Computed values

| Formula | Symmetry | System | Functional | Remark | ⁷³Ge isotropic HF parameter a [MHz] | Anisotropic ⁷³Ge hyperfine coupling constant b (A∥ = a + 2b) [MHz] |
|---|---|---|---|---|---|---|
| zinc-blende SiGe | - | F–vacancy defect pair (F$_\text{i}$–V$_\text{Ge}$), an ordered alloy, charge -1, spin 1, about Cs symmetry, nucleus: Ge with 3 Si at 2.39 to 2.42 Å, with the most spin, mean of 3 alike | r2SCAN on HSE06 geometries | the isotropic part lacks core polarization | -108 | -7.09 |
| diamond-cubic Ge | - | vacancy–vacancy defect pair (V$_\text{Ge}$–V$_\text{Ge}$), at the measured lattice, charge -3, spin 1/2, about C1 symmetry, nucleus: Ge with 3 Ge at 2.49 to 2.52 Å, with the most spin | r2SCAN on HSE06 geometries | probably depends on the cell's size; sensitive to the k-mesh; rough, as it's sensitive to the k-mesh; the isotropic part lacks core polarization | -178 | -6.13 |
| rutile GeO2 | P42/mnm | vacancy of O, charge +1, spin 1/2, about C2v symmetry, nucleus: Ge with 6 O at 1.87 to 1.95 Å, 3.41 Å from the atom with the most spin | DD-PBE0 on HSE06 geometries | this charge is never the stable one; the isotropic part lacks core polarization | -33.5 | -1.35 |
| corundum (Al$_2$O$_3$) | - | vacancy–Ge defect pair (V$_\text{Al}$–Ge$_\text{Al}$), charge 0, spin 1, about C1 symmetry, nucleus: Ge with 6 O at 1.84 to 1.95 Å, part of the defect, 3.81 Å from the atom with the most spin | r2SCAN on HSE06 geometries | the ground state is unsure; the isotropic part lacks core polarization | 0.38 | -0.03 |
| Si-I | - | Fe–Ge defect pair (Fe$_\text{i}$–Ge$_\text{Si}$), charge +1, spin 3/2, about Cs symmetry, nucleus: Ge with 4 Si at 2.39 to 2.43 Å and 1 Fe at 2.83 Å, part of the defect, 2.83 Å from the atom with the most spin | r2SCAN on HSE06 geometries | the isotropic part lacks core polarization | -2.53 | 0.30 |
| α-quartz SiO2 | P3221 | Ge on Si's site next to P on Si's site, charge 0, spin 1/2, about C1 symmetry, nucleus: Ge with 4 O at 1.78 to 2.12 Å, part of the defect and with the most spin | HSE06 hybrid DFT | this charge is never the stable one; the isotropic part lacks core polarization | -878 | -15.6 |
| HfSiO4 | I41/amd | Ge on Hf's site, charge -1, spin 1/2, about C2v symmetry, nucleus: Ge with 6 O at 2.07 to 2.20 Å, part of the defect and with the most spin | HSE06 hybrid DFT | this charge is never the stable one; the isotropic part lacks core polarization | -1632 | -3.71 |